Calculated properties

Q: What does r2SCAN give for Ni10Ga6B (P-31m, no. 162)?
A: The width of the photon-energy range with hyperbolic dispersion is 0.00 eV and the average interband contribution to Im(ε) in the 800–2500 nm range is 31.

Q: What does r2SCAN give for Pd3Au (I4/mmm, no. 139)?
A: The width of the photon-energy range with hyperbolic dispersion is 0.00 eV and the average interband contribution to Im(ε) in the 800–2500 nm range is 55.

Task: estimate the r2SCAN result for CaY5Au6 (Cmmm, no. 65).
Answer: width of the photon-energy range with hyperbolic dispersion 0.00 eV and average interband contribution to Im(ε) in the 800–2500 nm range 27

Task: estimate the r2SCAN result for BaPdAu2 (R-3m, no. 166).
Answer: width of the photon-energy range with hyperbolic dispersion 0.00 eV and average interband contribution to Im(ε) in the 800–2500 nm range 8.6